First-principles data

Crystal	Symmetry	Theory	Volume per atom [Å³/atom]
orthorhombic tin nitride Sn4N	Cmmm	DFT-PBEsol	22
monoclinic lithium gold oxide LiAuO2	C2/m	DFT (r2SCAN)	11